1. RuOCl2 in Immm, at 4 GPa: r2SCAN+D3(BJ) DOS within ~0.2 eV of EF 0.239 states/eV per atom, avg. Fermi velocity vF 7.340 10⁵ m/s
2. Sc6AsN5 in P31m: LDA (remark: doubtful: it relaxed to a cell whose proportions differ from the given one's by over 8%) atomic volume 14.9 Å3/atom